HgTlSi7As (P3m1) by r2SCAN+rVV10 -> bulk modulus B 45 GPa
Bi2FeCrO6 (R3, No. 146) by r2SCAN+U -> bulk modulus B 125 GPa
MgCu2Ga (Fm-3m, No. 225) by GGA-PBE -> bulk modulus B 90 GPa
HfRuSi (P-62m, No. 189) by GGA-PBE -> bulk modulus B 200 GPa
LiYbO2 (I41/amd, No. 141) by r²SCAN -> bulk modulus B 106 GPa
CsSnI2Br (Pnma, No. 62) by r2SCAN+rVV10 -> bulk modulus B 20 GPa
Ir10B (P3m1, No. 156) by r²SCAN -> bulk modulus B 367 GPa
HfVF8 (Cccm, No. 66) by r2SCAN+rVV10 -> bulk modulus B 41 GPa
Yb2ScSi2 (P4/mbm, No. 127) by r²SCAN -> bulk modulus B 69 GPa
Re3Al (Fm-3m, No. 225) by r²SCAN -> bulk modulus B 318 GPa
HfCoSn (P-62m, No. 189) by r²SCAN -> bulk modulus B 149 GPa
NaRuSn4 (I4/mcm) by r²SCAN -> bulk modulus B 46 GPa
Ba9Sr11O20 (P4/mmm) by r²SCAN -> bulk modulus B 82 GPa
DyGa (Cmcm, No. 63) by GGA-PBE -> bulk modulus B 68 GPa
LiAlF4 (I41md, No. 109) by r²SCAN -> bulk modulus B 89 GPa
Al2O3 (Cmc21, No. 36) by r²SCAN -> bulk modulus B 93 GPa [expt.: Al2O3 (phase not stated): bulk modulus 255 GPa (single crystal, adiabatic, Birch-Murnaghan fit, shock-wave Hugoniot)]
Tl2HgCd2Te4 (C2/c, No. 15) by r2SCAN+rVV10 -> bulk modulus B 27 GPa
AgWF7 (R3) by r2SCAN+rVV10 -> bulk modulus B 41 GPa
Li3Eu4As3F2 (R3m, No. 160) by r²SCAN -> bulk modulus B 49 GPa
B2 PdAl by GGA-PBE -> bulk modulus B 155 GPa
CsSrBi (Pnma, No. 62) by r2SCAN+rVV10 -> bulk modulus B 20 GPa
fluorite-type LuH2 by r²SCAN -> bulk modulus B 97 GPa
perovskite YFeO3 by r2SCAN+U -> bulk modulus B 193 GPa
Al(HF2)F2 (C2/m, No. 12) by r²SCAN -> bulk modulus B 51 GPa